When rhombohedral Y5Co2B6 [R-3m] (element: Y) is calculated with r2SCAN, with a core hole, the mean Y 3d5/2 core-level binding energy from core-hole calculations is 155.45 eV and the range of Y 3d5/2 core-level binding energies across sites is 0.32 eV.